First-principles data

Q: What does r²SCAN give for LuO6SbSr2 (No. 148)?
A: The ⟨V_Bader⟩(Sr) is 16.6 Å3, the ⟨V_Bader⟩(Lu) is 11.3 Å3, the ⟨V_Bader⟩(Sb) is 8.7 Å3 and the ⟨V_Bader⟩(O) is 14.1 Å3.

Task: estimate the r²SCAN result for AuNTa3 (No. 63).
Answer: calculated SOC-corrected band gap 0.00 eV